Simulation summary

## AgZnPS4 (space group #82), Ge-on-P substitution (Ge(P)), 1 in 5
r2SCAN results
a-axis length: 5.809 Å
cell parameter along the c axis: 9.245 Å
average distance from the dopant site to its 4 nearest neighbors: 2.216 Å
relative variation of the volume per atom: 0.557 %

## MgPb3S4 (space group #166), (11-20) slab, 4.0 Å film
HISS results
electron affinity: 2.53 eV

## Sn2InSbTe5 (space group #4)
r2SCAN results
effective mass of electrons: 0.35 m0

## BaIrPdIn2 (space group #67), Zn-on-In substitution (Zn(In)) (5-fold site), 1 in 12
HSE06 results
N(E) within ~0.4 eV of E_F: 0.428 states/eV per atom

## Zr2Ni7 (space group #12), (001) slab, 6.0 Å film
r2SCAN results
N(E) within ~0.2 eV of E_F: 1.382 states/eV per atom

## La2RhAu3Zn4 (space group #115), neutral Zn-on-Au antisite (Zn(Au)) (4-fold site), 30-atom cell
r2SCAN results
N(E) within ~0.4 eV of E_F: 0.575 states/eV per atom

## ZrRuSb (space group #216), Si-on-Sb substitution (Si(Sb)), 1 in 8
PBEsol+DMFT results
long-time d-shell moment in the paramagnet (maximum over sites): 0.151 μB
largest equal-time local magnetic moment of any d shell: 1.458 μB

## CoCu2 (space group I4/mmm), (001) surface, 22.0 Å film
PBEsol results
theoretical band gap E_g: 0.00 eV

## WRh7 (space group #225), neutral B at an interstitial site (B(i)), 32-atom cell
r2SCAN+rVV10 results
N(E) within ~0.4 eV of E_F: 1.020 states/eV per atom

## L12 TiPd3, Cd-on-Ti substitution (Cd(Ti)), 1 in 8
r2SCAN results
N(E) within ~0.4 eV of E_F: 0.280 states/eV per atom

## La2ZnSi (space group P21/m), neutral C interstitial, 32-atom cell, from the pure elements
PBEsol results
E_f: 0.71 eV

## ZrTaCSn (space group P-3m1), (11-20) surface, 8.2 Å film
HSE06 results
theoretical band gap E_g: 0.00 eV

## In4Al3P2As5 (space group #8), Si-on-As substitution (Si(As)) (site 1 of 5), 1 in 15
r2SCAN+rVV10 results
energy of substitution: 2.14 eV

## Cs2PoCl2Br4 (space group I4/mmm), (101) surface, 12.5 Å film
HSE06 results
surface energy σ: 0.04 J m-2

## CaMgAgGa (space group #216), Cd-on-Ag substitution (Cd(Ag)), 1 in 8
PET-OMat-S (machine-learned potential) results
energy of substitution: 0.04 eV

## WRh5 (space group #38), (010) slab, 6.8 Å film
HSE06 results
remark: doubtful: it includes the strain energy of another functional's geometry
surface energy σ: 2.79 J m-2